crystal & space group & method & result \\
\hline
Mg$_4$Ni$_3$Rh & R$\bar{3}$m, no. 166 & DFT (r2SCAN) & unscreened Drude plasma energy 4.82 eV; lowest plasmon excitation energy 14.76 eV; −ε′/ε″ (633 nm) 0.81; fraction of incident sunlight absorbed by an opaque specimen 35 %; VLT (10 nm film) 37 %; width of the energy range where the principal components of Re ε differ in sign 0.00 eV \\
hafnium phosphide (HfP) & R3m, no. 160 & DFT (r2SCAN) & unscreened Drude plasma energy 1.92 eV; lowest bare plasma energy over all polarisations 1.45 eV; lowest plasmon excitation energy 19.74 eV; fraction of incident sunlight absorbed by an opaque specimen 47 %; VLT (10 nm film) 24 %; width of the energy range where the principal components of Re ε differ in sign 0.00 eV \\
LaNiPdAl$_5$ & Imm2, no. 44 & DFT (r2SCAN) & unscreened Drude plasma energy 4.91 eV; lowest bare plasma energy over all polarisations 4.41 eV; lowest plasmon excitation energy 14.60 eV; fraction of incident sunlight absorbed by an opaque specimen 41 %; VLT (10 nm film) 19 %; width of the energy range where the principal components of Re ε differ in sign 0.00 eV \\
YbSn & P4/mmm, no. 123 & DFT (r2SCAN) & unscreened Drude plasma energy 4.70 eV; lowest bare plasma energy over all polarisations 3.09 eV; lowest plasmon excitation energy 13.14 eV; −ε′/ε″ (633 nm) 0.26; fraction of incident sunlight absorbed by an opaque specimen 38 %; VLT (10 nm film) 30 % \\
Rh3B & Cmcm & DFT (r2SCAN) & unscreened Drude plasma energy 4.91 eV; lowest bare plasma energy over all polarisations 3.91 eV; −ε′/ε″ (633 nm) 0.49; fraction of incident sunlight absorbed by an opaque specimen 28 %; VLT (10 nm film) 17 %; width of the energy range where the principal components of Re ε differ in sign 0.00 eV \\
La4ZnAl3 & P4/mmm & DFT (r2SCAN) & unscreened Drude plasma energy 3.10 eV; lowest plasmon excitation energy 11.95 eV; −ε′/ε″ (633 nm) 0.11; fraction of incident sunlight absorbed by an opaque specimen 39 %; VLT (10 nm film) 17 %; width of the energy range where the principal components of Re ε differ in sign 0.00 eV \\
MgZrCuAg & F$\bar{4}$3m, no. 216 & DFT (r2SCAN) & unscreened Drude plasma energy 4.24 eV; lowest plasmon excitation energy 12.81 eV; fraction of incident sunlight absorbed by an opaque specimen 44 %; VLT (10 nm film) 32 %; interband ε$_2$ averaged over 800–2500 nm 32 \\
SrTiGe$_3$ & P6$_3$/mmc, no. 194 & DFT (r2SCAN) & unscreened Drude plasma energy 2.19 eV; lowest bare plasma energy over all polarisations 2.09 eV; lowest plasmon excitation energy 15.19 eV; fraction of incident sunlight absorbed by an opaque specimen 48 %; VLT (10 nm film) 24 %; width of the energy range where the principal components of Re ε differ in sign 0.00 eV \\
Ta$_2$Ni$_3$Ga & P6$_3$/mmc, no. 194 & DFT (r2SCAN) & unscreened Drude plasma energy 3.22 eV; lowest bare plasma energy over all polarisations 3.00 eV; lowest plasmon excitation energy 8.33 eV; fraction of incident sunlight absorbed by an opaque specimen 39 %; VLT (10 nm film) 19 %; width of the energy range where the principal components of Re ε differ in sign 0.00 eV \\
BaAg$_6$Sn$_2$ & P4/mmm, no. 123 & DFT (r2SCAN) & unscreened Drude plasma energy 4.85 eV; lowest plasmon excitation energy 8.23 eV; −ε′/ε″ (633 nm) 0.34; fraction of incident sunlight absorbed by an opaque specimen 37 %; VLT (10 nm film) 31 %; width of the energy range where the principal components of Re ε differ in sign 0.00 eV \\
ScCu$_6$Si$_2$ & P4/mmm, no. 123 & DFT (r2SCAN) & unscreened Drude plasma energy 5.75 eV; lowest bare plasma energy over all polarisations 5.55 eV; lowest plasmon excitation energy 16.54 eV; −ε′/ε″ (633 nm) 0.67; fraction of incident sunlight absorbed by an opaque specimen 34 %; VLT (10 nm film) 39 % \\
LaScNi$_4$ & F$\bar{4}$3m, no. 216 & DFT (r2SCAN) & unscreened Drude plasma energy 2.65 eV; lowest plasmon excitation energy 10.54 eV; −ε′/ε″ (633 nm) 0.17; fraction of incident sunlight absorbed by an opaque specimen 37 %; VLT (10 nm film) 18 %; interband ε$_2$ averaged over 800–2500 nm 56 \\
SmCuSn & P6$_3$/mmc, no. 194 & DFT (r2SCAN) & unscreened Drude plasma energy 2.88 eV; lowest bare plasma energy over all polarisations 1.99 eV; lowest plasmon excitation energy 13.18 eV; −ε′/ε″ (633 nm) 0.30; fraction of incident sunlight absorbed by an opaque specimen 49 %; VLT (10 nm film) 41 % \\
Ca$_3$Au$_7$Si$_2$ & P2/m, no. 10 & DFT (r2SCAN) & unscreened Drude plasma energy 4.35 eV; lowest bare plasma energy over all polarisations 3.51 eV; lowest plasmon excitation energy 10.68 eV; −ε′/ε″ (633 nm) 0.27; fraction of incident sunlight absorbed by an opaque specimen 41 %; VLT (10 nm film) 29 % \\
ordered Ga$_{0.75}$Al$_{0.25}$ & Imm2, no. 44 & DFT (r2SCAN) & unscreened Drude plasma energy 12.36 eV; lowest bare plasma energy over all polarisations 11.70 eV; lowest plasmon excitation energy 14.10 eV; −ε′/ε″ (633 nm) 5.8; fraction of incident sunlight absorbed by an opaque specimen 4 %; VLT (10 nm film) 9 % \\
AuGa$_2$Te$_4$ & P$\bar{4}$2m, no. 111 & r2SCAN+rVV10 & unscreened Drude plasma energy 2.72 eV; lowest bare plasma energy over all polarisations 1.58 eV; lowest plasmon excitation energy 15.06 eV; fraction of incident sunlight absorbed by an opaque specimen 68 %; VLT (10 nm film) 56 %; width of the energy range where the principal components of Re ε differ in sign 0.28 eV \\